First-principles data

compound; system; functional; low-frequency dielectric constant for E ⊥ c, clamped cell; low-frequency dielectric constant for E ∥ c, clamped cell
wurtzite AlN with Lu on 25% of the cation sites; stress-free, one quasi-random Al36Lu12N48 cell; DFT (r2SCAN); 9.01; 11.48